Computed values

vanadium molybdenum antimonide (V3Mo3Sb2) in R32, no. 155, (10-10) facet, slab thickness = 10.1 Å / DFT-LDA / density of states within about 0.2 eV of the Fermi level: 0.882 states/eV per atom
zirconium zinc oxide (Zr3ZnO) in Cmcm, no. 63, (110) facet, slab thickness = 12.9 Å / GGA-PBEsol / density of states within about 0.2 eV of the Fermi level: 0.827 states/eV per atom
intermetallic RhNiCuZn in F-43m, no. 216, (110) facet, slab thickness = 8.2 Å / GGA-PBEsol / density of states within about 0.2 eV of the Fermi level: 1.294 states/eV per atom / spin polarisation near the Fermi level: -41.06 % / largest spin moment on one atom: 0.445 μB
iron nickel germanide (Fe5Ni6Ge) in Immm, no. 71, (001) facet, slab thickness = 10.5 Å / HSE06 hybrid DFT / density of states within about 0.2 eV of the Fermi level: 0.324 states/eV per atom / spin polarisation near the Fermi level: -25.60 %
Y2BiTe in R-3m, (11-20) surface, 8.7 Å film / AM05 / density of states within about 0.2 eV of the Fermi level: 0.569 states/eV per atom
intermetallic Ti2MoAu in Fm-3m, no. 225, (110) facet, slab thickness = 4.5 Å / HISS / density of states within about 0.2 eV of the Fermi level: 0.733 states/eV per atom
titanium tantalum germanide (Ti2TaGe) in P4/mmm, no. 123, (110) facet, slab thickness = 11.7 Å / MGGAC / density of states within about 0.2 eV of the Fermi level: 0.795 states/eV per atom
intermetallic NbCo2 in P63/mmc, no. 194, (10-10) facet, slab thickness = 4.1 Å / r2SCAN meta-GGA / density of states within about 0.2 eV of the Fermi level: 0.728 states/eV per atom / spin polarisation near the Fermi level: -30.36 % / largest spin moment on one atom: 1.972 μB
intermetallic Fe3Ni5 in R3m, no. 160, (11-20) facet, slab thickness = 4.9 Å / GGA-PBEsol / density of states within about 0.2 eV of the Fermi level: 1.414 states/eV per atom / spin polarisation near the Fermi level: -70.24 % / largest spin moment on one atom: 2.956 μB
intermetallic La2IrAg in R-3m, no. 166, (11-20) facet, slab thickness = 4.2 Å / GGA-PBEsol / density of states within about 0.2 eV of the Fermi level: 0.699 states/eV per atom
intermetallic La2ScAg in P4mm, no. 99, (110) facet, slab thickness = 20.1 Å / r2SCAN+SOC / density of states within about 0.2 eV of the Fermi level: 1.260 states/eV per atom
Mg3Au2Zn4 in C2/m, (010) surface, 8.5 Å film / HSE06 hybrid DFT (remark: doubtful) / density of states within about 0.2 eV of the Fermi level: 0.411 states/eV per atom